Simulation summary

Task: estimate the DFT-LDA result for Cd6K3Rb3As4P2 (C2/m, #12) (remark: doubtful: it includes the strain energy of another functional's geometry).
Answer: ΔE_f -0.37 eV atom⁻¹

Q: What does DFT-LDA give for the (10-10) surface plane of MoTa5 (P-3m1, #164) (film thickness 8.0 Å)?
A: The electron work function is 3.65 eV.

Task: estimate the PET-OMAD-S (machine-learned potential) result for HfSc4N5 (Immm, #71).
Answer: volume per atom 11.1 Å3/atom

Q: What does HSE give for Cl substituting for Se (site 4 of 5) in Ge7SSe5Te (Cm) (1 in 15)?
A: The calculated largest eigenvalue gap in the neighborhood of the Fermi level is 0.308 eV and the calculated occupied-unoccupied gap is 0.000 eV.

Task: estimate the PBEsol+DMFT result for Rh4NiFe15Ta4 (R3m, #160).
Answer: largest local d moment surviving at long times in the paramagnet 1.221 μ_B and maximum equal-time d-shell moment 2.088 μ_B

Task: estimate the HSE06+D3(BJ) result for Te substituting for Se in 2H-NbSe2 (P63/mmc) (1 in 16) (remark: doubtful: the cells may differ in a second way, such as a distortion that only some of them made, so their differences needn't come from the stated change).
Answer: near-Fermi-level density of states (DOS, window half-width ≈ 0.4 eV) 0.489 states/eV per atom

Q: What does SevenNet-0+D3(BJ) (machine-learned potential) give for the (101) surface plane of tetragonal rutile tin dioxide (film thickness 13.3 Å)?
A: The surface energy γ is 1.62 J m⁻².

Task: estimate the r²SCAN result for the (10-10) surface plane of Cu3Ni3Ti2 (R32, #155) (film thickness 9.8 Å).
Answer: near-Fermi-level density of states (DOS, window half-width ≈ 0.2 eV) 0.632 states/eV per atom

Task: estimate the r²SCAN result for In5ScN6 (P3m1, #156).
Answer: unit-cell edge length a 3.550 Å and unit-cell parameter c 16.97 Å

Task: estimate the HSE12s result for indium phosphate (I-4, #82).
Answer: calculated minimum direct energy gap 6.005 eV

Task: estimate the DFT-LDA result for As on the Se site (site 1 of 3) in Cd3Mg2Se5 (I-4m2, #119) (site fraction 1/25) (remark: doubtful: it includes the strain energy of another functional's geometry).
Answer: substitution energy E_sub 2.18 eV

Task: estimate the HSE result for the (11-20) surface plane of AgPd2Mg7 (P3m1, #156) (film thickness 9.2 Å) (remark: doubtful: it includes the strain energy of another functional's geometry).
Answer: surface energy γ 0.67 J m⁻²

Q: What does r²SCAN give for a neutral missing Hf atom in Al2Cu2Co2TiHf (P-4m2, #115) (32-atom host supercell) (remark: doubtful: the cells may be in different spin or electronic states, so their differences needn't come from the stated change)?
A: The near-Fermi-level density of states (DOS, window half-width ≈ 0.4 eV) is 0.532 states/eV per atom and the net μ_spin per cell is 2.134 μ_B.

Task: estimate the optPBE-vdW result for Y substituting for Sc in ScPdNi4 (F-43m) (1 in 4).
Answer: substitution energy E_sub 0.19 eV

Q: What does DFT-LDA give for Sb on the As site in Sc3AsS2 (P-3m1, #164) (site fraction 1/4)?
A: The near-Fermi-level density of states (DOS, window half-width ≈ 0.4 eV) is 0.465 states/eV per atom.

Task: estimate the r²SCAN result for a neutral missing N atom in La2NTe (Cccm, #66) (32-atom host supercell).
Answer: near-Fermi-level density of states (DOS, window half-width ≈ 0.4 eV) 0.588 states/eV per atom

Task: estimate the HSE result for the (010) surface plane of Ga5PSb4 (Imm2, #44) (film thickness 10.6 Å).
Answer: calculated electronic band gap 1.11 eV

Task: estimate the GGA-PBEsol result for InCoSc3 (P6_3/mmc, #194).
Answer: lowest zone-centre optic mode frequency (negative when imaginary) 37.19 cm^-1

Task: estimate the MS-B86bl result for Ca substituting for Fe (next to 4 Fe and 4 Ga) in D03 Fe3Ga (Fm-3m) (1 in 24).
Answer: near-Fermi-level density of states (DOS, window half-width ≈ 0.4 eV) 0.765 states/eV per atom, spin polarization P close to the Fermi level -40.60 % and maximum local spin moment 2.556 μ_B

Task: estimate the HSEsol result for the (100) surface of CaPtAl (Pnma) (10.6 Å film).
Answer: electron work function 4.13 eV

Task: estimate the N12 result for Ta substituting for Au in Au3Cu (Pm-3m) (1 in 24).
Answer: near-Fermi-level density of states (DOS, window half-width ≈ 0.4 eV) 0.376 states/eV per atom

Task: estimate the HSE result for the (010) surface plane of Al6Co5Fe (Cmmm, #65) (film thickness 12.0 Å) (remark: doubtful: it includes the strain energy of another functional's geometry).
Answer: surface energy γ 2.73 J m⁻²

Q: What does HSE give for the (100) surface of TlNbOF4 (C2) (13.9 Å film)?
A: The VBM depth below vacuum is 8.72 eV.

Task: estimate the HSE result for a neutral missing In atom (next to 1 N and 3 P) in Al2In4N3P3 (Cm, #8) (36-atom host supercell).
Answer: near-Fermi-level density of states (DOS, window half-width ≈ 0.4 eV) 0.078 states/eV per atom